DFT results

transition-state theory on optB88-vdW//r2SCAN+rVV10 run on amorphous HfO2 with 6.7 OH per nm², reaction C11H19O2* + H2O → Hthd + OH* at a full inhibitor layer of 2,2,6,6-tetramethyl-3,5-heptanedione (enol) (bound by Hthd + OH* → C11H19O2* + H2O; 1.7 per nm²), 1.19 nm² cell, gas at 10 Pa (remark: r2SCAN+rVV10 missed its lab check on layers' densities and losses; crowded by its periodic images; one patch of a glass that a learned potential made) finished: Arrhenius activation energy Ea with the adsorbed state as initial state, T = 250 °C = 1.88 eV, log10 of the surface reaction rate constant relative to the adsorbed state, k in s⁻¹, T = 250 °C = -5.0, log10 of the reverse rate constant in s⁻¹ at 250 °C = 12.3, log10 of the reaction probability at 250 °C = -12.1